compound & space group & theory & speed of sound (shear waves, polycrystal) [km s⁻¹] & Debye temperature derived from elastic moduli [K] \\
\hline
Hf2SnGeO8 & Pmmn & SevenNet-0 (machine-learned potential) & 3.386 & 491.6 \\